Computed values

H elimination from adsorbed cyclo[CCCHCHCHCH] to adsorbed cyclo[CCCCHCHCH] plus adsorbed H on the Al-terminated RuAl(100) surface by r2SCAN+rVV10//rev-vdW-DF2 (remark: the same calculation in rev-vdW-DF2 missed its lab check) -> energy barrier for the surface reaction from the adsorbed initial state 1.48 eV
hydroxylated monoclinic HfO2(-111), with 2.3 terminal OH and 2.3 bridging OH per nm², surface O atom (bonded to H and Hf, and to Zr of the adsorbate; level with the adsorbate-free surface's top heavy atom) beside intact adsorbed Zr(NMe2)4, coverage 0.76 per nm² by PBEsol ΔSCF on r2SCAN+rVV10 geometries (remark: its lab check passed, but had no case like this; at best metastable, as a reacted form is lower) -> O 1s core-level binding energy (CLBE, from the surface's pre-adsorption vacuum level, aligned to one measured peak) 536.88 eV, binding energy offset of the oxygen 1s photoemission peak from the substrate's own peak 1.53 eV
non-polar orthorhombic (Pbcn) HfO2 with uncompensated vacancies on 3.12% of the O sites, Hf32O62 cell at its equilibrium lattice parameters by r2SCAN+rVV10 -> mean Hf charge state from Bader partitioning, positive for electron loss 2.66 e, mean O charge state from Bader partitioning, positive for electron loss -1.37 e
aqueous-phase acidic hydrolysis of the silicon–nitrogen bond by H3O⁺ in silicon nitride modeled as the Si(NHSiH3)(OH)2-NHSiH3 cluster, associative attack at 1 molar etchant, with 3 more water molecules included explicitly by r2SCAN-D4/SMD//B3LYP-D4 (remark: this method missed its lab check) -> Gibbs free energy of association of the separated reactants into the reactant complex at 25 °C 18.5 kJ mol⁻¹, ΔG of TS1 for Si-O bond formation at 25 °C with respect to the separate reactants 43.9 kJ mol⁻¹, ΔG for forming the first intermediate, an adduct, from the separate reactants at 25 °C 29.2 kJ mol⁻¹, ΔG(IM2) relative to isolated reactants (adduct, T = 25 °C) 37.4 kJ mol⁻¹, Gibbs energy ΔG at 25 °C of the third intermediate (an adduct) referenced to infinitely separated reactants -5.8 kJ mol⁻¹, relative free energy of the product complex (PC) at 25 °C, with the sum of the isolated reactants set to zero -31.0 kJ mol⁻¹